Computed values

Task: estimate the PBE+D3(BJ) result for a (001)-oriented LiCd surface in Fd-3m (film thickness 11.3 Å).
Answer: electron work function 3.35 eV

Q: What does GGA-PBEsol give for a (110)-oriented MoB4 surface in Immm (film thickness 15.2 Å)?
A: The electron work function is 5.16 eV.